{"compound": "Cs3RbCl4", "space_group": "Cmmm", "system": "neutral Cs-on-Rb antisite, 32-atom cell", "method": "HSE03", "computed largest energy gap near the Fermi level [eV]": 6.075, "computed ε(lowest unoccupied) − ε(highest occupied) [eV]": 6.075}
{"compound": "Pb3S2Se", "space_group": "I4/mmm", "system": "(110) surface, 9.0 Å film", "method": "PBE0@PBE", "computed energy band gap [eV]": 1.98}